{"formula": "Si2Te5", "sg": "C2/m", "xc": "r²SCAN", "volume [Å3/atom]": 33.1}